DFT results

Within r2SCANh, Ra2LaTaO6 [R3] is found to have a calculated bandgap of 4.62 eV.
orthorhombic RbFe₂SeS₂ [Cmcm, no. 63] was studied in r²SCAN, where its site magnetic moment (max.) equals 3.12 μB, its saturation magnetization equals 0.00 T and its E(lowest non-FM order) − E(FM) equals -494 meV per magnetic atom.
WC-type RuB was studied in PBE, where its magnetization M equals 0.00 Bohr magnetons per atom.
Within r²SCAN, Gd2Au2Sn [P4/mbm] is found to have a site magnetic moment (max.) of 7.08 μB, a saturation magnetization of 0.00 T, a Fermi-level spin polarization magnitude of 0.0 % and an E(lowest non-FM order) − E(FM) of -3 meV per magnetic atom.